crystal  space group  case  theory  remark  result
decomposition of chemisorbed or physisorbed CH3NH2 to surface-bound CH3NH and H on Al/Ni-terminated NiAl(110)  -  -  harmonic transition-state theory on RPBE//rev-vdW-DF2  -  log10 of the forward rate constant in s⁻¹ (200 °C) 2.3; log10 of the forward rate constant in s⁻¹ (300 °C) 4.2; log10 of the forward rate constant in s⁻¹ (400 °C) 5.6; log10 of the backward rate constant in s⁻¹ (300 °C, per site at unit coverages) 7.5; log10 of the reaction probability per collision from the gas (300 °C) -8.4
silicon vacancy (V_Si) in the vicinity of the Si(110)-SiO2 interface  -  2.9 Å into the Si from interface 1, at a site bonded to 4 Si, Fermi level at the VBM of Si, against Si  HSE06  one site in one model; a nearby site is lower; a lower state of another sort isn't counted; not checked against measurements  formation energy (charge +1) 3.81 eV; formation energy (charge -2) 5.49 eV
cleavage of the ScCl–O bond in gas-phase ScOCl  -  -  r2SCAN-D4//ωB97X-D3(BJ)  not checked against measurements; a ground state's spin is unsure  bond dissociation energy at 0 K 7.24 eV
elementary step N(CH3)2* + * → CH3NCH2* + H* on RuAl(100) with Al termination  -  -  RPBE//rev-vdW-DF2  not checked against measurements  reaction energy (each species adsorbed separately) 0.45 eV
amorphous InGaZnO4 (cooled at 3 K/ps)  -  Ga atom (bonded to 4 O; 3.51 Å from the defect) at an O vacancy holding two H (charge +2; as one H on metal and a hydroxyl; the missing O was bonded to 1 In, 1 Ga and 2 Zn; nearest metals Ga at 1.9 Å, Zn at 2.1 Å, Zn at 2.5 Å, In at 2.6 Å and Ga at 3.5 Å)  LAK on r2SCAN geometries  such values missed their lab check; a learned potential made the glass; includes a lasting rearrangement of the glass  quadrupole coupling C_Q of ⁷¹Ga 9.0 MHz
FeB-type TiSi(010) / 4 atomic planes of hcp Ru(0001) / FeB-type TiSi(010) junction  -  listed from the bottom up, matched at 3:15:3 surface cells, strained by up to 2.1%, each crystal's close-packed rows turned from the last one's by 8° then 8°  LAK + Landauer transport  the same calculation in r2SCAN missed its lab check on sharp joins of pure metals; an idealized interface; a lower structure may exist  specific resistance 7.53 fΩ m²; mean electron reflection probability 65.0 %; Landauer conductance per area 0.08637 ×10¹⁵ S/m²
α-quartz SiO2  P3221  interstitial O, charge -1, spin 1/2, about C1 symmetry  r2SCAN on HSE06 geometries  -  net spin on all the O atoms 1.02 electrons; net spin on all the Si atoms -0.03 electrons
Si(CH3)2(OCH(CH2N(CH3)2)(CH3)) adsorbed on Cu(111)  -  -  optB88-vdW//rev-vdW-DF2  the same calculation in rev-vdW-DF2 missed its lab check  formation energy (against CH4(g), NH3(g), H2O(g), SiH4(g) and H2(g)) 2.82 eV
carbon (C)  Fd-3m  ordered alloy formed by replacing 1 out of every 16 C atoms with Sn, neutral C15Sn cell of symmetry F-43m, in tension along [111], other stresses relaxed  r2SCAN  -  transverse strain (perpendicular to the load and to [1-10], at 1% tensile strain) -0.2 %; transverse strain (perpendicular to the load and to [1-10], at 2.5% tensile strain) -0.6 %; transverse strain (perpendicular to the load and to [1-10], at 3.8% tensile strain) -0.9 %; transverse strain (perpendicular to the load and to [1-10], at 4.4% tensile strain) -1.0 %; transverse strain (perpendicular to the load and to [1-10], at 5% tensile strain) -1.2 %; transverse strain (perpendicular to the load and to [1-10], at 5.6% tensile strain) -1.4 %
amorphous In-Ga-Zn-O (In:Ga:Zn = 3:1:1)  -  O atom (bonded to 2 In and 1 Ga at 1.84 to 2.15 Å) (the higher in coupling of 2 such), defect-free, quenched sample 2  r2SCAN  such values missed their lab check; a learned potential made the glass  quadrupole coupling C_Q of ¹⁷O 4.17 MHz; field-gradient asymmetry η 0.75
step MoO2Br2* + Zn* → MoO2Br* + ZnBr* on Mo(110) with a preadsorbed Zn coverage of 14.3 nm⁻²  -  1.12 nm² cell  harmonic transition-state theory on r2SCAN+rVV10//rev-vdW-DF2  the same calculation in rev-vdW-DF2 missed its lab check on clean surfaces' barriers; the barrier may be too low, as DFT didn't follow the whole path; DFT didn't follow the whole path; may be too fast, as any rise to the separated fragments isn't counted  log10 of the forward rate constant in s⁻¹ (200 °C, per site at unit coverages) 8.1; log10 of the forward rate constant in s⁻¹ (300 °C, per site at unit coverages) 9.0; log10 of the forward rate constant in s⁻¹ (400 °C, per site at unit coverages) 9.6
amorphous In-Ga-Zn oxide (In:Ga:Zn = 5:1:6)  -  Zn atom (bonded to 4 O and 1 H; to 5 O without the defect; 1.68 Å from the defect) at an O vacancy holding one H (charge -1; as H on metal; the missing O was bonded to 2 In and 2 Zn; nearest metals In at 1.6 Å, In at 1.9 Å, In at 2.5 Å, Zn at 2.5 Å and Zn at 2.8 Å)  HSE06 on r2SCAN geometries  such values missed their lab check; a learned potential made the glass; it may ionize in a larger cell; metals trap two of the electrons, and in HSE06 such forms are almost never as stable as charge +1; includes a lasting rearrangement of the glass  quadrupole coupling C_Q of ⁶⁷Zn 12.4 MHz
amorphous In-Ga-Zn-O (In:Ga:Zn = 1:4:1)  -  O atom (bonded to 3 Ga; 2.97 Å from the defect) at interstitial H (charge +1; as a hydroxyl; nearest metals Ga at 2.4 Å, Ga at 2.6 Å, In at 2.6 Å, Ga at 2.8 Å and Ga at 2.9 Å)  r2SCAN  not checked against measurements; a learned potential made the glass; includes a lasting rearrangement of the glass; without the cell's charged background, about 0.2 eV higher per unit of positive charge; with the core hole its sign may differ  initial-state O 1s binding-energy shift (relative to its element's mean in the defect-free film) 0.19 eV; initial-state O 1s binding-energy shift (relative to the same atom without the defect) 0.37 eV
bixbyite diindium trioxide  Ia-3  O vacancy adjacent to O-site N, in the lowest form on its migration path  r2SCAN  a rival form or path lies close; not checked against measurements  lowest principal value of the elastic dipole (positive if it expands the crystal) (charge +1, Fermi level at the valence band top) 2.7 eV; middle principal value of the elastic dipole (positive if it expands the crystal) (charge +1, Fermi level at the valence band top) 4.4 eV; highest principal value of the elastic dipole (positive if it expands the crystal) (charge +1, Fermi level at the valence band top) 6.6 eV
a-In-Ga-O (cation ratio In:Ga = 1:5)  -  O atom (bonded to 3 Ga; 2.51 Å from the defect) at an O vacancy (charge +2; the missing O was bonded to 3 Ga; nearest metals Ga at 2.1 Å, Ga at 2.6 Å, Ga at 2.7 Å, Ga at 3.1 Å and Ga at 3.4 Å)  r2SCAN  such values missed their lab check; a learned potential made the glass; includes a lasting rearrangement of the glass  quadrupole coupling C_Q of ¹⁷O 6.86 MHz; field-gradient asymmetry η 0.03
gaseous Pd(CO)⁺  -  doublet, cation of: carbonylpalladium  ωB97X-D3(BJ)  -  Hirshfeld charge on the Pd atom 0.82 e; Hirshfeld charge on the carbonyl ligand 0.18 e; Hirshfeld spin population on the Pd atom 0.91; Hirshfeld spin population on the carbonyl ligand 0.09
appearance of Cl⁺ from gaseous SiCl2(OH) under electron impact (co-products: SiCl(OH) + 2 e⁻)  -  -  B2GP-PLYP-D3(BJ)//ωB97X-D3(BJ)  not checked against measurements  thermochemical threshold energy at 0 K 15.59 eV
gas-phase dissociative electron attachment e⁻ + Ru(allyl)I(CO) → Ru(allyl)(CO) + I⁻  -  -  ωB97M-V//ωB97X-D3(BJ)  not checked against measurements  thermochemical threshold energy at 0 K -0.22 eV
amorphous Si3N4 film surface with NH2 and NH site densities of 4.3 and 4.3 nm⁻², respectively  -  reaction [C4H11O3Si]* + Mo(CO)6 → [C4H11O3Si]Mo(CO)5* + CO at a full inhibitor layer of butyltrihydroxysilane (bound by Si(nBu)(OH)3 + NH2* → SiC4H11O3* + NH3; 3.4 per nm²), less one molecule per cell,, 1.16 nm² cell, gas at 10 Pa  transition-state theory on r2SCAN+rVV10  not checked against measurements; an unconfirmed saddle; its edge-sharing tetrahedra may be unusually reactive; one patch of a glass that a learned potential made; the reference layer relaxed to a lower form; the separated products may be too high; the slab has a lower form; with estimated vibrations  log10 of the net rate per site in s⁻¹, ignoring competing reactions (150 °C) -8.4; log10 of the net rate per site in s⁻¹, ignoring competing reactions (250 °C) -7.0; log10 of the net rate per site in s⁻¹, ignoring competing reactions (350 °C) -6.0
Si(100)-(2×1), with one Cl on each dimer atom  -  Hf atom (in HfI3; bonded to 3 I, and to Cl of the surface) of reacted HfI4 (split into ClHfI3 (with Cl from the slab, with no bond to the surface) and I (on Si)), coverage 0.85 per nm²  HSE06 ΔSCF on r2SCAN+rVV10 geometries  not checked against measurements; other products may be lower; less sure for a transition metal in a compound  core-level Hf 4f7/2 binding-energy shift (relative to Hf bonded to 4 I in gaseous HfI4) -0.74 eV
HF on the bare GaSb(110) surface  -  coverage 0.63 per nm², intact  RPBE-D3//r2SCAN+rVV10  the same calculation in r2SCAN+rVV10 missed its lab check  adsorption energy (negative if bound) -0.31 eV
O-transfer step from adsorbed CoO(CH2CHCH2) to the Co(0001) surface, CoO(CH2CHCH2)* → Co(CH2CHCH2)* + O*  -  -  r2SCAN+rVV10//rev-vdW-DF2  the same calculation in rev-vdW-DF2 missed its lab check  activation barrier from the adsorbed reactant 0.49 eV
hydroxylated α-Al2O3(0001), with 15.3 bridging OH per nm²  -  reaction Ru(chd)(CO)3 → Ru(chd)(CO)2* + CO (neutral ligand's displacement; chd = 1,3-cyclohexadiene), 1.37 nm² cell  r2SCAN+rVV10  the saddle may be that of another motion  zero-point correction to the activation barrier (from the adsorbed state) -0.06 eV; zero-point correction to the transition-state energy (relative to the separated reactants) -0.06 eV
Pca2_1 ZrO2 (111) slab in vacuum (5 cation layers)  -  polar axis c, with 1 × (O replaced by 2 F) on each face per 46 Å² cell  r2SCAN+rVV10  not checked against measurements; it may have no barrier to the lower form; only metastable  mean bond length of O bound to 4 cations (at the polarization's positive face) 2.18 Å; mean Bader charge of O bound to 4 cations (at the polarization's positive face) -1.35 e
divanadium hydride (V2H)  I41/amd  r2SCAN structure  PBEsol  -  product ρλ of resistivity and mean free path (constant mean free path, along a) 6.63 ×10⁻¹⁶ Ω m²; product ρλ of resistivity and mean free path (constant mean free path, along c) 10.8 ×10⁻¹⁶ Ω m²; product ρλ of resistivity and mean free path (constant mean free path, from the conductivity's mean over directions) 7.61 ×10⁻¹⁶ Ω m²
gas-phase dissociative electron attachment e⁻ + Co(MeCp)H → CoH + MeCp⁻  -  -  B2GP-PLYP-D3(BJ)//ωB97X-D3(BJ)  not checked against measurements; spin-contaminated; an electronic state is unsure  thermochemical threshold energy at 0 K 2.01 eV
TiN(111) terminated by a full O overlayer where the next N plane would sit, with one H per three O  -  reaction OH* + BuPO3H2 → O2P(OH)Bu* + H2O (BuPO3H2 = butylphosphonic acid), 0.93 nm² cell  rev-vdW-DF2//r2SCAN+rVV10  not checked against measurements  reaction energy (from the separated reactants to the separated products) -0.42 eV
monoclinic (P21/c) HfO2 with Y on 6.25% of the cation sites and compensating vacancies on 1.56% of the O sites  -  stress-free, one quasi-random Hf30Y2O63 cell  r2SCAN+rVV10  -  monoclinic angle 99.2 degrees; volume per cation site 34.61 Å³
HfO2  Pca21  Nb on Hf's site  r2SCAN with HSE06 band edges  this method missed its lab check  highest stable charge 1 e
the reaction Ir(Cp)* → Ir* + (Cp)* on Si-terminated IrSi(011) (axes b < a < c)  -  -  rev-vdW-DF2  this method missed its lab check; a much lower path may exist; DFT didn't follow the whole path  activation barrier from the adsorbed reactant 1.87 eV
the reaction Ru(tmm)* + O* → Ru* + CH2C(CH2)CH2O* on Ru(0001)  -  tmm: trimethylenemethane  rev-vdW-DF2  the saddle is only one stage's, and another may be higher; a much lower path may exist; DFT didn't follow the whole path  Ru-C distance in the transition state (breaking bond) 2.11 Å; C-O distance in the transition state (forming bond) 1.89 Å; magnitude of the transition state's imaginary frequency (rigid slab) 431 cm-1; net Bader charge on the adsorbate in the transition state -0.89 e; zero-point correction to the forward barrier 0.03 eV
Σ5 (310)[001] symmetric tilt coincidence-site-lattice boundary in CsCl-type RhAl with W occupying the Rh site  -  one solute atom per 0.84 nm²  PBEsol  not checked against measurements  segregation energy from a substitutional site in bulk RhAl (negative if bound) (most stable site) -0.81 eV